{"compound": "Hg2MgSe3", "space_group": "Cm, monoclinic", "method": "HSE06 hybrid DFT", "theoretical band gap [eV]": 0.98}
{"compound": "hafnium tungstate", "space_group": "P-3m1, trigonal", "system": "two-dimensional (2D) nanosheet, 2-layer stack", "method": "HISS", "theoretical band gap [eV]": 6.12}
{"compound": "GaAgMg2Se4", "space_group": "I-42m, tetragonal", "method": "r2SCAN+rVV10", "median optical transition energy [eV]": 6.042}
{"compound": "NiCo2Fe3(11-20) slab", "space_group": "P3m1, trigonal", "system": "film thickness 7.3 Å", "method": "DFT-LDA", "remark": "not the ground state", "vacuum work function [eV]": 4.13}
{"compound": "Y3NiCu2Al3", "space_group": "P-62m", "system": "(10-10) surface, 6.0 Å film", "method": "HSE06 hybrid DFT", "remark": "doubtful: it includes the strain energy of another functional's geometry", "surface energy [J m⁻²]": 1.42}
{"compound": "SnCe3La3Mg", "space_group": "P-4m2, tetragonal", "method": "DFT (PBEsol)", "atomic volume [Å³ per atom]": 28.4}
{"compound": "Ti3AlC", "space_group": "R-3m", "system": "Ni substituting for Al, 1 in 7", "method": "DFT (PBEsol)", "mean density of states in a window of roughly ±0.4 eV centred on EF [states/eV per atom]": 0.659}
{"compound": "CrWCN", "space_group": "P3m1", "system": "O substituting for N, 1 in 9", "method": "r2SCAN meta-GGA", "remark": "doubtful", "spin polarisation of the electronic states near the Fermi level [%]": 4.26, "maximum site-projected spin moment [μB]": 2.162}
{"compound": "A15 AlV3", "system": "chromium-on-aluminum substitution, sublattice concentration 1/8", "method": "PBEsol+DMFT", "largest long-lived d-shell local moment in the paramagnetic state [μB]": 0.449, "maximum equal-time d-shell moment [μB]": 2.063}
{"compound": "WMo3S3Te5", "space_group": "Pm", "system": "P substituting for S (site 1 of 3), 8.33% P", "method": "r2SCAN+rVV10", "lattice constant a [angstrom]": 5.856, "unit cell dimension b [angstrom]": 3.407, "c-axis lattice parameter [angstrom]": 13.93, "mean dopant-site bond length (CN = 3) [angstrom]": 2.422, "relative variation of the volume per atom [%]": -0.451}
{"compound": "In4Ag2RhBa", "space_group": "R-3m, rhombohedral", "method": "r2SCAN meta-GGA", "lattice constant a [angstrom]": 4.640, "c-axis lattice parameter [angstrom]": 31.37, "calculated density [g/cm^3]": 7.796, "mean nearest-neighbour (NN) spacing [angstrom]": 2.908, "closest atom–atom distance [angstrom]": 2.800}
{"compound": "Co4Cu", "space_group": "R-3m", "method": "SevenNet-0 (machine-learned potential)", "bulk modulus B0 [GPa]": 218}
{"compound": "Nb2In5", "space_group": "P4/mbm", "method": "HSE12s+SOC", "theoretical band gap [eV]": 0.00}
{"compound": "OsBiSe", "space_group": "P21/c", "system": "(010) surface, 6.4 Å film", "method": "DFT (PBEsol)", "electron affinity (EA) [eV]": 4.43}
{"compound": "MoZnF6(11-20) slab", "space_group": "R-3, rhombohedral", "system": "film thickness 7.8 Å", "method": "r2SCAN meta-GGA", "surface energy [J m⁻²]": 0.62}
{"compound": "baddeleyite-type scandium oxyfluoride(010) slab", "system": "film thickness 5.1 Å", "method": "DFT-LDA", "electron affinity (EA) [eV]": 1.36}